DFT results

formula & case & theory & remark & d(Si–H) at the transition state for the bond being cleaved [Å] & ν$_{imag}$ of the transition state (magnitude, slab frozen) [cm-1] & transition-state net Bader charge of the adsorbate [e] & ΔE$_{ZPE}$‡ for the forward reaction [eV] \\
\hline
the reaction cyclo[CH(SiH3)CHCHCHCH]* → cyclo[CH(SiH2)CHCHCHCH]* + H* on Mo/Si-terminated tetragonal MoSi2(110) & - & rev-vdW-DF2 & an earlier saddle may be higher & 2.20 & 122 & -0.65 & -0.07 \\
Si$_3$H$_8$* → SiH$_3$SiHSiH$_3$* + H* on Br-precovered, Si-terminated tetragonal WSi$_2$(112) (6.4 Br/nm²) & 1.24 nm² cell & rev-vdW-DF2 & the layer has a lower arrangement that the search missed; the surface itself rearranges; the layer rearranges into a higher form than its reference, and a lower one may exist & 1.74 & 360 & -0.11 & -0.06 \\